DFT results

diffusion of Cr along the fcc Au Σ5 (310)[001] symmetric tilt GB was studied in GGA-PBEsol (remark: the same calculation in r2SCAN missed its lab check; may depend on the cell's width; metastable, as the host can rebuild around the defect), where its ΔE for moving the solute from its most stable bulk Au site to the segregation site (negative = downhill) equals -0.02 eV.